DFT results

Calculations on the reaction In-O + NH3 → In-NH2 + H-O of one molecule with one In-O bond in In$_{2}$O$_{3}$ (amorphous) (search over bonds of this kind, lowest result) with r²SCAN on r²SCAN+rVV10 geometries (remark: the same calculation in r2SCAN+rVV10 missed its lab check on reaction energies; a learned potential made the glass; the search is unsure in glasses with a metal) yield a reaction energy (from the free gas and the empty glass, negative if favourable) of 0.42 eV.
Calculations on the reaction F* + H* → HF(g) (recombinative desorption) at facing atoms of two dimer rows (Ge-F and Ge-H) on Ge(001)-(2×1) with all other surface sites capped by H (surface cell area 2.56 nm²) with HSE06-D3(BJ)//r²SCAN+rVV10 with a ωB97M-V cluster correction (remark: not checked against measurements; a state with two lone dangling bonds may have a lower, spin-polarized form) yield a reaction energy (to the adsorbed products, before desorption) of 1.85 eV.
Calculations on the reaction SiI2CH2CHCH2* → CH2CHCH2* + SiI2* on Ni/Si-terminated NiSi(010) (axes b < a < c) with r²SCAN+rVV10//rev-vdW-DF2 (remark: not checked against measurements) yield a reaction energy (each species adsorbed separately) of -0.06 eV.
Calculations on the reaction Ir(acac)3* + O* → Ir(CH3C(O)CHC(CH2)O)(acac)2* + OH* on Ir(100) (acac: acetylacetonate) with r²SCAN+rVV10//rev-vdW-DF2 (remark: this method puts whole depositions too far uphill) yield a reaction energy (each species adsorbed separately) of -2.07 eV.
With RPBE//rev-vdW-DF2, we obtain for the reaction cyclo[C(CH3)(SiH3)CHCHCHCH]* → cyclo[C(CH3)(SiH2)CHCHCHCH]* + H* on Si-terminated ZrSi2(021) (axes c < a < b) (remark: not checked against measurements) a reaction energy (each species adsorbed separately) of -0.94 eV.
With r²SCAN+rVV10//rev-vdW-DF2, we obtain for the reaction HI* → H* + I* on Al/Ir-terminated IrAl(110) precovered with 4.9 I per nm² (1.02 nm² surface supercell) (remark: not checked against measurements) a reaction energy (each species adsorbed separately) of -0.99 eV.
With RPBE//rev-vdW-DF2, we obtain for the reaction SiOC(CH3)(CHC(CH3)(O))* → acac* + Si* on Sc/Si-terminated ScSi(010) (axes c < a < b) (acac: acetylacetonate) (remark: not checked against measurements) a reaction energy (each species adsorbed separately) of -1.12 eV.
With rev-vdW-DF2, we obtain for the reaction MoO2(CH3C(O)CHC(CH2)O)(acac)* → MoO2(acac)* + CH3C(O)CHC(CH2)O* on Mo(111) (acac: acetylacetonate) (remark: this method puts whole depositions too far uphill) a reaction energy (each species adsorbed separately) of -0.38 eV.